Simulation summary

Q: What does PBEsol on r²SCAN+rVV10 geometries give for Al(Hf) substitutional point defect at the 180° domain wall with (010) wall plane in FE orthorhombic Pca2_1 Hf0.5Zr0.5O2 (tetragonal pattern kept, polar layers in register, cation planes ordered alternately along c, -1% biaxial strain transverse to the polar axis, charge -1, defect at (0, 0, 0) (non-polar parent cell), 1 defect per 53 Å² of wall) (remark: not checked against measurements; uncorrected for its images' field, which can attract the wall)?
A: The magnitude of the defect energy difference between the two domains is 0.000 eV.

Task: estimate the HSE06 on r²SCAN+rVV10 geometries result for Si in place of Hf paired with a vacancy of O at the 180° domain wall on (010) in polar orthorhombic (Pca21) HfO2 (with the tetragonal pattern kept and the polar layers in register, charge 0, defect at (0, 0, 0) and (0.25, -0.25, 0.25) of the non-polar parent's cell, 3-fold O site, one defect per 53 Å² of wall) (remark: not checked against measurements; the defect partly reverses its neighbours).
Answer: magnitude of the defect energy difference between the two domains 0.384 eV

Task: estimate the r²SCAN on r²SCAN+rVV10 geometries result for Y(Hf) substitutional point defect at the 180° domain wall with (010) wall plane in FE orthorhombic Pca2_1 Hf0.5Zr0.5O2 (tetragonal pattern kept, polar layers in register, cation planes ordered alternately along c, -2% biaxial strain transverse to the polar axis, charge -1, defect at (0, 0, 0) (non-polar parent cell), 1 defect per 53 Å² of wall) (remark: not checked against measurements; uncorrected for its images' field, which can attract the wall).
Answer: magnitude of the defect energy difference between the two domains 0.018 eV

Task: estimate the HSE06 on r²SCAN+rVV10 geometries result for La in place of Hf at the 180° domain wall on (010) in polar orthorhombic (Pca21) Hf0.5Zr0.5O2 (with the tetragonal pattern kept and the polar layers in register, cations ordered in planes that alternate along c, at -2% biaxial strain across the polar axis, charge -1, defect at (0, 0, 0) of the non-polar parent's cell, one defect per 53 Å² of wall) (remark: not checked against measurements; uncorrected for its images' field, which can attract the wall).
Answer: magnitude of the defect energy difference between the two domains 0.012 eV